Computed values

Nb5Ge3 (I4/mcm), -3% biaxial strain in the (110) plane / DFT-PBE / strain perpendicular to the (110) plane 2.322 %
tetragonal Na2Ti2Sb2O (I4/mmm, No. 139), +3.6% isotropic strain within the (110) plane / DFT-PBE / strain perpendicular to the (110) plane -2.647 %
tetragonal Ba2CuTeO6 (I4/mmm, No. 139), +1% isotropic strain within the (110) plane / DFT-PBEsol / strain perpendicular to the (110) plane -1.078 %
tetragonal ordered Hf0.5Ti0.5O2 (I-4m2, No. 119), +1% isotropic strain within the (110) plane / DFT (LDA) / strain perpendicular to the (110) plane -1.209 %